First-principles data

[r2SCAN] Li2Ba4Hf5Ta6O23 (No. 164): shear elastic modulus = 105 GPa, elastic modulus = 265 GPa
[r2SCAN+U] Li4FeRh5O11 (No. 194): shear elastic modulus = 56 GPa, elastic modulus = 150 GPa
[r2SCAN+U] AgFe4F14 (No. 2): shear elastic modulus = 25 GPa, elastic modulus = 54 GPa
[r2SCAN] Sc2Mo3Mn4Al3C6 (No. 189): shear elastic modulus = 115 GPa, elastic modulus = 277 GPa
[r2SCAN] LiBO2 (I-42d): shear elastic modulus = 121 GPa, elastic modulus = 294 GPa
[r2SCAN] Fe3Co3Rh2 (No. 166): shear elastic modulus = 81 GPa, elastic modulus = 214 GPa
[r2SCAN] Ru2O3 (No. 167): shear elastic modulus = 60.1 GPa, elastic modulus = 168 GPa
[r2SCAN] HfSb (P213): shear elastic modulus = 59 GPa, elastic modulus = 153 GPa
[r2SCAN] FeAlB (No. 141): shear elastic modulus = 107 GPa, elastic modulus = 266 GPa
[r2SCAN] Sc2Sn (P4/nmm): shear elastic modulus = 43 GPa, elastic modulus = 107 GPa
[r2SCAN] LaTh3Co2C4H2 (C2): shear elastic modulus = 70 GPa, elastic modulus = 179 GPa
[r2SCAN] TcNi2B2 (Pmmn): shear elastic modulus = 113.9 GPa, elastic modulus = 303 GPa
[r2SCAN] LiTaCo2B8 (No. 38): shear elastic modulus = 167 GPa, elastic modulus = 408 GPa
[r2SCAN] Ba2Sn2Te (No. 166): shear elastic modulus = 20 GPa, elastic modulus = 50 GPa
[r2SCAN+U] Sm2Cu3O6 (No. 12): shear elastic modulus = 63 GPa, elastic modulus = 167 GPa
[r2SCAN] NaYIrH6 (No. 216): shear elastic modulus = 35 GPa, elastic modulus = 89 GPa